Simulation summary

crystal, symmetry, system, method, result
ScHSe, "P-6m2, hexagonal", "temperature: 300, grain: 20", Boltzmann equation in the hybrid HSE06, "mean lattice thermal conductivity at 300 K by the Boltzmann equation in HSE06 18.19 W/(m K); lattice thermal conductivity in its worst direction at 300 K by the Boltzmann equation in HSE06 17.48 W/(m K); ratio of the best direction's lattice thermal conductivity to the worst's at 300 K by the Boltzmann equation in HSE06 1.12; mean width of the phonons, as a share of their frequency, at 300 K by the Boltzmann equation in HSE06 0.39 %; share of the lattice thermal conductivity that is tunnelling between modes at 300 K by the Boltzmann equation in HSE06 0.17 %; mean lattice thermal conductivity in HSE06 at 300 K in grains of 20 nm 6.8 W/(m K)"
orthorhombic MgGeN₂, "Pna2₁, orthorhombic", temperature: 300, Boltzmann equation in the hybrid HSE06, "mean lattice thermal conductivity at 300 K by the Boltzmann equation in HSE06 67.47 W/(m K); lattice thermal conductivity in HSE06 at 300 K in the worst direction 65.1 W/(m K); ratio of the best direction's lattice thermal conductivity to the worst's at 300 K by the Boltzmann equation in HSE06 1.09; mean width of the phonons, as a share of their frequency, at 300 K by the Boltzmann equation in HSE06 0.41 %; share of the lattice thermal conductivity that is tunnelling between modes at 300 K by the Boltzmann equation in HSE06 0.36 %"